Simulation summary

Formula & System & Functional & Remark & net charge on C from ground-state IAO population analysis [e] \\
\hline
4H-SiC(1$\bar{1}$00)/SiO$_{2}$ interface structure & C atom (bonded to 1 H at 1.09 Å and 3 Si at 1.88 Å; bonded to the added H; 4.0 Å into the 4H-SiC from the interface) at interstitial H (charge +1; 2.9 Å into the 4H-SiC from the interface) in a stack & HSE06 hybrid DFT & one small model of the interface & -0.92 \\